DFT results

chromium antimonate in Cmmm, orthorhombic, start: HSE06 | DFT (HSE06) | HSE06 generalized Kohn–Sham gap underlying the G₀W₀ calculation 2.98 eV
AgFeS2 in I-42d | DFT (HSE06) | HSE06 generalized Kohn–Sham gap underlying the G₀W₀ calculation 1.87 eV